| Compound | Space group | Functional | Remark | Atomic volume [Å³/atom] |
|---|---|---|---|---|
| lanthanum manganese rhodium boride La2Mn2Rh3B4 | Fmmm, orthorhombic | PBEsol | - | 14 |
| titanium palladium silicide Ti2PdSi2 | P4/mbm, tetragonal | PBEsol | - | 14 |
| iron cobalt silicide Fe3Co2Si3 | Cmmm, orthorhombic | PET-OMat-S (machine-learned potential) | - | 11 |
| MnAuZn2 | I-4m2 | r2SCAN | - | 15 |
| W2Ru2Cu3Ni intermetallic | Fmmm, orthorhombic | r2SCAN | - | 13 |
| tantalum niobium vanadium sulfide Ta2NbVS10 | Pm, monoclinic | HSE06+D3 | - | 28 |
| gallium aluminum indium selenide Ga2AlInSe6 | Cm, monoclinic | HSE06+D3 | - | 24 |
| Ti3Au3Zn3AlGa2 | P-1 | HSE06 | - | 16 |
| CoPdGe2Si2 | R3m, rhombohedral | MACE-MPA-0 (machine-learned potential) | - | 16 |
| NbGe2 | P6422 | r2SCAN | - | 16 |
| RuIn3 intermetallic | P4_2/mnm, tetragonal | PBEsol | - | 22 |
| ZrTiSn intermetallic | I4/mmm, tetragonal | r2SCAN | doubtful | 21 |
| Hg2Mg2S3Te | P4mm, tetragonal | PBEsol | - | 22 |
| Ba2TiMnSe6 | P-3m1 | PBEsol | - | 24 |
| Ti2NbIn | Fm-3m | PET-OMAD-S (machine-learned potential) | - | 17 |
| Mg4Pt2GaSi | P-6m2 | MACE-MPA-0 (machine-learned potential) | - | 17 |